With r²SCAN+rVV10//rev-vdW-DF2, we obtain for the reaction Mo((CH3)3CN)2(NH2)* → Mo((CH3)3CN)2(NH)* + H* on Mo/N-terminated β-Mo2N(001) (remark: the same calculation in rev-vdW-DF2 missed its lab check; the program warned about an electronic state) a reaction barrier measured from the adsorbed reactant of 1.22 eV.

With rev-vdW-DF2, we obtain for AlClF* → AlF* + Cl* on Al/Rh-terminated RhAl(110) (remark: this method missed its lab check) a reaction barrier measured from the adsorbed reactant of 0.25 eV.

With r²SCAN+rVV10//rev-vdW-DF2, we obtain for the reaction AlHCl* → AlCl* + H* on Al-terminated Al3Ta(110) (remark: the same calculation in rev-vdW-DF2 missed its lab check; the top lies below the separated reactants or products) a reaction barrier measured from the adsorbed reactant of 0.68 eV.

Calculations on the reaction Rh(acac)(cod)* → Rh(acac)* + cod* on Rh(111) (acac: acetylacetonate, cod: 1,5-cyclooctadiene) with rev-vdW-DF2 (remark: this method missed its lab check; the path may rise further; only an estimate, as no saddle converged) yield a reaction barrier measured from the adsorbed reactant of 1.58 eV and an E_TS relative to the gas-phase reactant of -1.11 eV.

Calculations on CH2CHC* → CHCHC* + H* on N/Ti-terminated TiN(100) with r²SCAN+rVV10//rev-vdW-DF2 (remark: the same calculation in rev-vdW-DF2 missed its lab check) yield a reaction barrier measured from the adsorbed reactant of 1.32 eV.

Calculations on cleavage of chlorine from surface-bound MoO2Cl2, with MoO2Cl and Cl both staying adsorbed, on Mo3Si(110) terminated by silicon with r²SCAN+rVV10//rev-vdW-DF2 (remark: the same calculation in rev-vdW-DF2 missed its lab check; it probably has a faster way to split) yield a reaction barrier measured from the adsorbed reactant of 0.30 eV and an E_TS relative to the gas-phase reactant of -2.89 eV.

Calculations on Mo(PF)F2(a) → MoF2(a) + PF(a) on the molybdenum (110) surface with r²SCAN+rVV10//rev-vdW-DF2 (remark: the same calculation in rev-vdW-DF2 missed its lab check) yield a reaction barrier measured from the adsorbed reactant of 0.40 eV.

Calculations on the reaction Ru(dmpd)* → Ru(CH3C(CH)CHC(CH2)CH3)* + H* on Ru(10-15) (dmpd: 2,4-dimethylpentadienyl) with rev-vdW-DF2 (remark: this method missed its lab check) yield a reaction barrier measured from the adsorbed reactant of 0.86 eV.